{"formula": "OH/H-terminated Si(100)-(2×1) (one of each per dimer, all OH on the same side of the dimer row)", "case": "N atom (in a molecule with no bond to the surface; bonded to 2 H and N; accepting an H bond from O; one of 2 alike) of intact adsorbed N2H4, surface coverage 0.85 nm⁻²", "xc": "r2SCAN+rVV10", "remark": "the surface is metastable, as it has a lower form", "N–H bond length [Å]": 1.02, "d(N–N) [Å]": 1.43, "d(H···A) of the H-bond accepted from O [Å]": 1.76, "height along the surface normal, measured from the adsorbate-free slab's topmost heavy atom [Å]": 0.8}
{"formula": "substitutional Co on the Ti site at the coherent C54 TiSi2(001)/O-terminated α-quartz SiO2(0001) interface", "case": "one solute atom per 0.59 nm², matched at 1:1 surface cells, rotated by 0.1°, SiO2 strained by -2.9% and -3.4%, with a the shortest axis and c the longest", "xc": "r2SCAN", "remark": "not checked against measurements; an idealized interface, with no sites tried inside the SiO2", "lowest segregation energy, referenced to a substitutional site in bulk TiSi2 (negative values favour segregation) [eV]": -1.07}